Computed values

We ran ωB97X-D3(BJ) on gaseous B2Cl4 (name: diboron tetrachloride) and found that its net charge on each Cl atom from Hirshfeld population analysis is -0.04 e and its net charge on each B atom from Hirshfeld population analysis is 0.08 e.